r²SCAN predicts that Al5AgPtSr (Imm2, orthorhombic) has a Pt 5d electron count per atom (filled states) of 9.1, a Pt 5d-band center vs. EF (occupied states) of -4.43 eV, an Ag 4d electron count per atom (filled states) of 9.7, an Ag 4d-band center vs. EF (occupied states) of -6.32 eV, an Al 3p electron count per atom (filled states) of 2.3 and an Al 3p-band center vs. EF (occupied states) of -3.52 eV. r²SCAN predicts that TbCl2F (C2/c, monoclinic) has a Tb 5d electron count per atom (filled states) of 1.2, an occupied Tb 5d band center relative to the valence band maximum of -2.81 eV, a Cl 3p electron count per atom (filled states) of 5.4, an occupied Cl 3p band center relative to the valence band maximum of -1.47 eV, a F 2p electron count per atom (filled states) of 5.5 and an occupied F 2p band center relative to the valence band maximum of -3.59 eV. r2SCAN+rVV10 gives C9H7FN2O (P2_12_12_1, orthorhombic) a C 2p electron count per atom (filled states) of 2.7, an occupied C 2p band center relative to the valence band maximum of -5.41 eV, a H 1s electron count per atom (filled states) of 0.6, an occupied H 1s band center relative to the valence band maximum of -7.18 eV, an O 2p electron count per atom (filled states) of 4.7 and an occupied O 2p band center relative to the valence band maximum of -5.45 eV. r²SCAN predicts that La3In2Al4 (C2/m) has a La 5d electron count per atom (filled states) of 2.0, a La 5d-band center vs. EF (occupied states) of -1.48 eV, a La 4f electron count per atom (filled states) of 0.1, a La 4f-band center vs. EF (occupied states) of -1.29 eV, an In 5s electron count per atom (filled states) of 1.0 and an In 5s-band center vs. EF (occupied states) of -6.06 eV. r²SCAN predicts that Ba2EuNbO6 (Fm-3m) has a Nb 4d electron count per atom (filled states) of 2.5, an occupied Nb 4d band center relative to the valence band maximum of -3.96 eV, an O 2p electron count per atom (filled states) of 5.0 and an occupied O 2p band center relative to the valence band maximum of -2.41 eV. r2SCAN+rVV10 gives C7H7BrOS (P212121) a S 3p electron count per atom (filled states) of 2.7, an occupied S 3p band center relative to the valence band maximum of -4.67 eV, a Br 4p electron count per atom (filled states) of 5.0 and an occupied Br 4p band center relative to the valence band maximum of -2.33 eV. r2SCAN+U predicts that Mn3FeSn2P6O24 (P1, triclinic) has a Mn 3d electron count per atom (filled states) of 5.1, an occupied Mn 3d band center relative to the valence band maximum of -2.72 eV, a Fe 3d electron count per atom (filled states) of 5.6, an occupied Fe 3d band center relative to the valence band maximum of -7.05 eV, a Sn 5s electron count per atom (filled states) of 0.7 and an occupied Sn 5s band center relative to the valence band maximum of -9.54 eV. r2SCAN+U predicts that Cs2NpO2F4 (C2/m) has an O 2p electron count per atom (filled states) of 4.4, an occupied O 2p band center relative to the valence band maximum of -2.28 eV, a F 2p electron count per atom (filled states) of 5.6 and an occupied F 2p band center relative to the valence band maximum of -2.66 eV. r2SCAN+rVV10 gives BiLa4SbTe2 (P2/m, monoclinic) a La 5d electron count per atom (filled states) of 2.1, a La 4f electron count per atom (filled states) of 0.2, a La 4f-band center vs. EF (occupied states) of -1.96 eV, a Bi 6s electron count per atom (filled states) of 1.5, a Bi 6s-band center vs. EF (occupied states) of -10.89 eV and a Bi 6p electron count per atom (filled states) of 3.7. r²SCAN predicts that AgYLa2 (Imm2, orthorhombic) has an Ag 4d electron count per atom (filled states) of 9.7 and an Ag 4d-band center vs. EF (occupied states) of -4.98 eV. r2SCAN+rVV10 gives Tl2SiS3 (C2/m) a Tl 6s electron count per atom (filled states) of 1.9, an occupied Tl 6s band center relative to the valence band maximum of -4.02 eV, a Tl 6p electron count per atom (filled states) of 0.9, a Si 3p electron count per atom (filled states) of 2.2, a S 3p electron count per atom (filled states) of 4.6 and an occupied S 3p band center relative to the valence band maximum of -2.48 eV. r2SCAN+rVV10 predicts that Ca4SbTe2I (I4/mmm, tetragonal) has a Te 5p electron count per atom (filled states) of 5.4, an occupied Te 5p band center relative to the valence band maximum of -2.14 eV, an I 5p electron count per atom (filled states) of 5.7 and an occupied I 5p band center relative to the valence band maximum of -4.36 eV.